- fluorite-type PtGa2 (Fm-3m), r2SCAN structure: LAK + Boltzmann transport with a constant relaxation time (remark: the same calculation in r2SCAN missed its lab check on Hall coefficients for a constant mean free path) 295 K ordinary Hall coeff. (low field, − for electrons, + for holes) 1.18 ×10⁻¹⁰ m³/C